Within r²SCAN, the (201) surface of Ca2IrO4 (Cmmm) (ending in O over Ca2IrO2) is found to have an outer atoms move out from slab middle (O) of 0.15 Å.
The (10-10) facet of hexagonal ordered LaCuGe<sub>0.5</sub>Si<sub>0.5</sub> (#187) (CuGe termination above CuSi) was studied in r²SCAN, where its work function equals 4.54 eV.